At the DFT-r2SCAN level, substitutional Pd on the Ti site in amorphous TiSi (mean over sites) (remark: not checked against measurements; a learned potential made the glass; some hops differ from the host atom's; other atoms move most in some hops; sites were chosen for an easy hop of the host's atom) shows an activation energy of the vacancy hop relative to Ti's own (barrier difference less binding) of -0.56 eV.